Task: estimate the r²SCAN result for $\mathrm{In_{Sn}}^{0}$ in tetragonal In$_{9}$Sn$_{2}$Bi in P4/mmm (24-atom cell) (remark: doubtful: the cells may differ in a second way, such as a distortion that only some of them made, so their differences needn't come from the stated change).
Answer: D(E) averaged from about 0.4 eV below to about 0.4 eV above E$_{F}$ 0.465 states/eV per atom